Simulation summary

| Compound | Space group | Method | Result |
|---|---|---|---|
| ScTeS | #63 | Boltzmann equation in r2SCAN+rVV10 | off-diagonal share of the lattice thermal conductivity at 300 K from r2SCAN Boltzmann transport 1.18 %; mean relative phonon linewidth at 300 K (dispersion-corrected r2SCAN) 1.2 % |
| Li5InS4 | #59 | Boltzmann equation in r2SCAN+rVV10 | off-diagonal share of the lattice thermal conductivity at 300 K from r2SCAN Boltzmann transport 7.87 %; max-to-min anisotropy ratio of the phonon thermal conductivity at 300 K from r²SCAN BTE calculations 1.36; lattice thermal conductivity along the least conductive direction at 300 K (BTE, r2SCAN) 2.68 W m-1 K-1; average relative linewidth ⟨Γ/ω⟩ at 300 K from the r2SCAN phonon Boltzmann equation 4.02 %; directionally averaged lattice thermal conductivity κL at 300 K from the r2SCAN phonon BTE 3.07 W m-1 K-1 |
| fergusonite lutetium tantalate | #15 | Boltzmann equation in r2SCAN | off-diagonal share of the lattice thermal conductivity at 300 K from r2SCAN Boltzmann transport 6.83 %; max-to-min anisotropy ratio of the phonon thermal conductivity at 300 K from r²SCAN BTE calculations 1.60; lattice thermal conductivity along the least conductive direction at 300 K (BTE, r2SCAN) 4.25 W m-1 K-1; average relative linewidth ⟨Γ/ω⟩ at 300 K from the r2SCAN phonon Boltzmann equation 2.26 %; r²SCAN-calculated mean κph at 300 K 5.7 W m-1 K-1 |
| Ga4GeSb2Te | I-42m | Boltzmann equation in r2SCAN+rVV10 | off-diagonal share of the lattice thermal conductivity at 300 K from r2SCAN Boltzmann transport 0.82 %; max-to-min anisotropy ratio of the phonon thermal conductivity at 300 K from r²SCAN BTE calculations 1.13; lattice thermal conductivity along the least conductive direction at 300 K (BTE, r2SCAN) 12.35 W m-1 K-1; average relative linewidth ⟨Γ/ω⟩ at 300 K from the r2SCAN phonon Boltzmann equation 0.76 %; directionally averaged lattice thermal conductivity κL at 300 K from the r2SCAN phonon BTE 13.46 W m-1 K-1; mean phonon thermal conductivity κph at 300 K and 20 nm grain size calculated using r2SCAN with van der Waals corrections 2.89 W m-1 K-1 |
| CsY(SeO3)2 | Pa-3 | Boltzmann equation in r2SCAN | off-diagonal share of the lattice thermal conductivity at 300 K from r2SCAN Boltzmann transport 29.20 %; max-to-min anisotropy ratio of the phonon thermal conductivity at 300 K from r²SCAN BTE calculations 1.00; r2SCAN phonon thermal conductivity κph in the direction of poorest heat conduction at 300 K 0.97 W m-1 K-1; average relative linewidth ⟨Γ/ω⟩ at 300 K from the r2SCAN phonon Boltzmann equation 4.50 %; directionally averaged lattice thermal conductivity κL at 300 K from the r2SCAN phonon BTE 0.97 W m-1 K-1 |
| InSiSe3 | #162 | Boltzmann equation in r2SCAN+rVV10 | off-diagonal share of the lattice thermal conductivity at 300 K from r2SCAN Boltzmann transport 3.60 %; maximum-to-minimum directional phonon thermal conductivity ratio at 300 K from vdW-corrected r²SCAN 2.82; lattice thermal conductivity along the least conductive direction at 300 K (BTE, r2SCAN) 1.51 W m-1 K-1; mean relative phonon linewidth at 300 K (dispersion-corrected r2SCAN) 1.8 %; directionally averaged lattice thermal conductivity κL at 300 K from the r2SCAN phonon BTE 3.33 W m-1 K-1 |
| trirutile-type magnesium tantalate | - | Boltzmann equation in r2SCAN | off-diagonal share of the lattice thermal conductivity at 300 K from r2SCAN Boltzmann transport 8.10 %; max-to-min anisotropy ratio of the phonon thermal conductivity at 300 K from r²SCAN BTE calculations 1.13; lattice thermal conductivity along the least conductive direction at 300 K (BTE, r2SCAN) 6.26 W m-1 K-1; average relative linewidth ⟨Γ/ω⟩ at 300 K from the r2SCAN phonon Boltzmann equation 3.10 %; r²SCAN-calculated mean κph at 300 K 6.78 W m-1 K-1 |
| chalcopyrite lithium aluminum telluride | - | Boltzmann equation in r2SCAN | off-diagonal share of the lattice thermal conductivity at 300 K from r2SCAN Boltzmann transport 1.31 %; max-to-min anisotropy ratio of the phonon thermal conductivity at 300 K from r²SCAN BTE calculations 1.34; lattice thermal conductivity along the least conductive direction at 300 K (BTE, r2SCAN) 6.41 W m-1 K-1; average relative linewidth ⟨Γ/ω⟩ at 300 K from the r2SCAN phonon Boltzmann equation 1.13 %; r²SCAN-calculated mean κph at 300 K 7.14 W m-1 K-1 |